Formula, Space group, Case, Method, dNN(Co–As) at q = 0 [Å], Co dopant offset from the lattice site at q = 0 [Å], dNN(Co–As) at q = -1 [Å], Co dopant offset from the lattice site at q = -1 [Å]
ordered AlSb0.5As0.5, No. 115, "point defect Co_Al, chemically ordered alloy", DD-RSH-CAM, 2.50, 0.10, 2.52, 0.05